HSE12s run on tetragonal Nb₈Au in I4/mmm, +1% (001) biaxial strain finished: atomic volume = 17.9 Å³/atom
r2SCAN+D3(BJ)-ATM run on La3Pt2CuIn3 in P-62m, +1.5% shear strain between [0001] and [1-100] finished: near-Fermi-level density of states (DOS, window half-width ≈ 0.2 eV) = 0.567 states/eV per atom, strain energy per atom = 0.816 meV/atom, shear stress component = 0.739 GPa
r²SCAN run on trigonal HfZr₃Ti₃Ga in P3m1 finished: atomic volume = 19.8 Å³/atom
PBEsol run on Cs2GeCl2At2 in I4/mmm, on the lattice of Cs2SnCl2At2 finished: bulk modulus B_0 = 8 GPa